Simulation summary

Formula	Symmetry	Theory	Remark	Result	lab value
titanium(IV) oxide (TiO2)	#152	DFT-PBEsol	doubtful: it includes the strain energy of another functional's geometry	formation energy from the elements -3.01 eV per atom	TiO2 (phase not stated): formation enthalpy -944.7 kJ/mol (298 K)
Ti2HgC2	P4mm	DFT-PBE	-	crystal density 6.164 g cm⁻³; avg. NN distance rNN 2.111 Å; cell parameter a 4.010 Å; c-axis lattice parameter 5.366 Å; mean distance between the carbon site and the 4 closest atoms 2.096 Å	-